formula; symmetry; functional; result
Au5 Ga1 Sc6; Cmmm, no. 65; r²SCAN; "per-atom electron population of the occupied Sc(3d) states 1.9; scandium 3d band centre (filled states only, Fermi level at zero) -2.40 eV; per-atom electron population of the occupied Au(5d) states 9.6; gold 5d band centre (filled states only, Fermi level at zero) -5.27 eV; per-atom electron population of the occupied Ga(4s) states 1.3; gallium 4s band centre (filled states only, Fermi level at zero) -6.53 eV"
KYbO2; P63/mmc; r²SCAN; "per-atom electron population of the occupied K(3p) states 5.9; VBM-referenced center of mass of the occupied K 3p partial DOS -13.36 eV; per-atom electron population of the occupied Yb(5d) states 1.2; VBM-referenced center of mass of the occupied Yb 5d partial DOS -2.86 eV; per-atom electron population of the occupied Yb(4f) states 13.1; VBM-referenced center of mass of the occupied Yb 4f partial DOS -1.51 eV"
Co1 Mn2 Ru1; Imm2, no. 44; r²SCAN; "per-atom electron population of the occupied Mn(3d) states 5.6; manganese 3d band centre (filled states only, Fermi level at zero) -2.82 eV; per-atom electron population of the occupied Co(3d) states 7.7; cobalt 3d band centre (filled states only, Fermi level at zero) -2.54 eV; per-atom electron population of the occupied Ru(4d) states 7.5; ruthenium 4d band centre (filled states only, Fermi level at zero) -2.75 eV"
Se2IBr; C2/c; r2SCAN+rVV10; "per-atom electron population of the occupied Se(4p) states 4.0; VBM-referenced center of mass of the occupied Se 4p partial DOS -3.46 eV; per-atom electron population of the occupied I(5p) states 5.0; VBM-referenced center of mass of the occupied I 5p partial DOS -2.40 eV; per-atom electron population of the occupied Br(4p) states 5.1; VBM-referenced center of mass of the occupied Br 4p partial DOS -2.93 eV"
C26H16CuN4O4; P-1, no. 2; r2SCAN+rVV10; "per-atom electron population of the occupied C(2p) states 2.6; VBM-referenced center of mass of the occupied C 2p partial DOS -5.16 eV; per-atom electron population of the occupied O(2p) states 4.7; VBM-referenced center of mass of the occupied O 2p partial DOS -3.42 eV"
Br10 Fe1 La6; P41, no. 76; r2SCAN+rVV10; "per-atom electron population of the occupied La(5d) states 1.9; VBM-referenced center of mass of the occupied La 5d partial DOS -2.75 eV; per-atom electron population of the occupied La(4f) states 0.2; VBM-referenced center of mass of the occupied La 4f partial DOS -2.10 eV; per-atom electron population of the occupied Fe(3d) states 6.8; VBM-referenced center of mass of the occupied Fe 3d partial DOS -1.19 eV"
CoNi3Ge4; Pm; r²SCAN; "per-atom electron population of the occupied Co(3d) states 8.0; cobalt 3d band centre (filled states only, Fermi level at zero) -1.83 eV; per-atom electron population of the occupied Ni(3d) states 8.9; nickel 3d band centre (filled states only, Fermi level at zero) -2.46 eV; per-atom electron population of the occupied Ge(4s) states 1.5; germanium 4s band centre (filled states only, Fermi level at zero) -9.10 eV"
Co2 Nb2 Y1; I4/mmm, no. 139; r²SCAN; "per-atom electron population of the occupied Y(4d) states 2.0; yttrium 4d band centre (filled states only, Fermi level at zero) -2.20 eV; per-atom electron population of the occupied Nb(4d) states 4.3; niobium 4d band centre (filled states only, Fermi level at zero) -2.58 eV; per-atom electron population of the occupied Co(3d) states 7.8; cobalt 3d band centre (filled states only, Fermi level at zero) -2.38 eV"
K2 Pt1 Rh2 Se6; C2/m, no. 12; r2SCAN+rVV10; "per-atom electron population of the occupied Se(4p) states 4.5; VBM-referenced center of mass of the occupied Se 4p partial DOS -2.90 eV"
Y4FeGa; P-1; r²SCAN; "per-atom electron population of the occupied Y(4d) states 2.0; yttrium 4d band centre (filled states only, Fermi level at zero) -1.40 eV; per-atom electron population of the occupied Fe(3d) states 6.8; iron 3d band centre (filled states only, Fermi level at zero) -2.35 eV; per-atom electron population of the occupied Ga(4s) states 1.3; gallium 4s band centre (filled states only, Fermi level at zero) -6.15 eV"
Fe1 Mg1 Np1 O6; P-31c, no. 163; r2SCAN+U; "per-atom electron population of the occupied Fe(3d) states 5.6; VBM-referenced center of mass of the occupied Fe 3d partial DOS -5.98 eV; per-atom electron population of the occupied Np(6d) states 1.7; VBM-referenced center of mass of the occupied Np 6d partial DOS -3.79 eV; per-atom electron population of the occupied Np(5f) states 3.5; VBM-referenced center of mass of the occupied Np 5f partial DOS -2.18 eV"
B1 Cs1 O8 P2 Zn1; P-1, no. 2; r²SCAN; "per-atom electron population of the occupied P(3p) states 1.1; VBM-referenced center of mass of the occupied P 3p partial DOS -5.28 eV; per-atom electron population of the occupied O(2p) states 5.1; VBM-referenced center of mass of the occupied O 2p partial DOS -2.86 eV"